We ran PET-MAD-S 1.6 (machine-learned potential) on tetragonal TiTaWRu [P4mm] and found that its shear modulus (Hill average) is 90.34 GPa, its Young's modulus (Hill average) is 234.0 GPa, its elastic constant C11 is 343.9 GPa, its elastic constant C12 is 140.2 GPa, its elastic constant C13 is 100.3 GPa and its elastic constant C33 is 344.4 GPa. When the neutral tantalum vacancy (site 2 of 3) in monoclinic Ta<sub>5</sub>WC<sub>6</sub> [C2/m] (36-atom cell) is calculated with PBEsol, the density of states within about 0.4 eV of the Fermi level is 0.269 states/eV per atom. When a neutral Cd vacancy in a sheet of CdI2 (36-atom cell) is calculated with LDA (remark: doubtful: the moment doesn't fit the electron count, so bands are partly filled on this k-mesh), the net spin moment of the cell is 1.531 μB and the largest spin moment on one atom is 0.167 μB. When a neutral N vacancy (site 1 of 4) in Al2B5N7 [Cm] (70-atom cell) is calculated with rVV10, the calculated widest gap near the Fermi level is 1.470 eV and the calculated gap between filled and empty levels is 0.141 eV. When Zn2Sn2AsSb3 [C2] is calculated with PET-OMat-S (machine-learned potential), the bulk modulus is 42 GPa. When the (101) surface of La2NiGa10 [I4/mmm] (4.2 Å film) is calculated with PBEsol, the density of states within about 0.2 eV of the Fermi level is 0.406 states/eV per atom. We ran PBEsol on the tetragonal Ti<sub>2</sub>MoSb (110) surface [P4/mmm] (7.2 Å film) and found that its work function is 4.40 eV. We ran HSE06 on the neutral arsenic vacancy (next to 4 In) in rhombohedral In<sub>2</sub>Al<sub>3</sub>PAs<sub>4</sub> [R3m] (40-atom cell) and found that its calculated gap between filled and empty levels is 0.000 eV. We ran r2SCAN+D3(BJ) on a sheet of MgSn7O8 [Amm2] (1 layer) (remark: doubtful) and found that its ionization potential is 5.35 eV. We ran r2SCAN on the neutral vacancy (site 2 of 2) in monoclinic iridium [C2/m] (27-atom cell) and found that its density of states within about 0.4 eV of the Fermi level is 1.036 states/eV per atom. When nitrogen on the oxygen site (site 5 of 8) in monoclinic MgCdZn<sub>6</sub>O<sub>8</sub> [Pm] (1 in 16) is calculated with r2SCAN, the substitution energy is 4.98 eV. When a neutral Hf vacancy (9-fold site) in Hf2TaMoSi2 [Pmn21] (24-atom cell) is calculated with r2SCAN, the mean outward shift of the defect site's first shell of neighbours is -0.042 Å and the largest shift of a host atom is 0.091 Å. We ran PBEsol on the tetragonal La<sub>2</sub>AsSe (110) surface [P4/mmm] (12.1 Å film) (remark: doubtful) and found that its density of states within about 0.2 eV of the Fermi level is 0.329 states/eV per atom. When the (010) surface of MgHgSe2 [Cm] (4.3 Å film) is calculated with HSE03, the ionization potential is 6.32 eV. When trigonal TaWMo<sub>2</sub>C<sub>4</sub> [P3m1] is calculated with vdW-DF3-opt2, the density of states within about 0.2 eV of the Fermi level is 0.345 states/eV per atom. When the trigonal SnGe<sub>3</sub>C<sub>2</sub> (11-20) surface [P3m1] (5.4 Å film) is calculated with HSE06, the density of states within about 0.2 eV of the Fermi level is 0.234 states/eV per atom.